DFT results

DFT-r2SCAN predicts that Ga4Ni3Pt (R3, #146) has a Fermi-level density of states of 0.29 per eV per atom.

DFT-r2SCAN predicts that Zr2CoCu (Amm2) has a Fermi-level density of states of 0.59 per eV per atom.

DFT-r2SCAN predicts that AsPd2Te (P21/c, #14) has a Fermi-level density of states of 0.48 per eV per atom.

DFT-r2SCAN predicts that FeMn2Se4 (C2/m, #12) has a Fermi-level density of states of 0.29 per eV per atom.

DFT-r2SCAN gives ScPtP (P-6m2) a Fermi-level density of states of 0.37 per eV per atom.

r2SCAN+rVV10 predicts that AsBiCa2In (P21/m, #11) has a Fermi-level density of states of 0.17 per eV per atom.

DFT-r2SCAN predicts that Ca2Ga2Rh5Sn (P4/mbm, #127) has a Fermi-level density of states of 0.31 per eV per atom.

DFT-r2SCAN predicts that As4Hf2Ni3PdZr (Pm, #6) has a Fermi-level density of states of 0.13 per eV per atom.

DFT-r2SCAN gives MnPd14Rh (Amm2, #38) a Fermi-level density of states of 1.06 per eV per atom.

DFT-r2SCAN gives Al2Au6In2Sr (C2/m, #12) a Fermi-level density of states of 0.33 per eV per atom.

DFT-r2SCAN predicts that Hf4Zn3Ga (Pmm2) has a Fermi-level density of states of 0.68 per eV per atom.

DFT-r2SCAN predicts that Ba5In9 (Cmcm) has a Fermi-level density of states of 0.27 per eV per atom.

DFT-r2SCAN gives AgIn3Sc4 (P4/mmm, #123) a Fermi-level density of states of 0.61 per eV per atom.

DFT-r2SCAN predicts that TaMnB3 (Cmcm) has a Fermi-level density of states of 0.26 per eV per atom.

DFT-r2SCAN predicts that Ga4NbTi2 (I4/mmm, #139) has a Fermi-level density of states of 0.48 per eV per atom.

DFT-r2SCAN gives CuTi2Zn3 (Fmmm, #69) a Fermi-level density of states of 0.43 per eV per atom.